formula & symmetry & theory & mixing enthalpy with respect to Pm WMo₃Se₆Te₂ and Pm WMo₃S₆Te₂ [meV per atom] \\
\hline
Mo₃WSeS₅Te₂ & No. 6 & optB88-vdW & -8.090 \\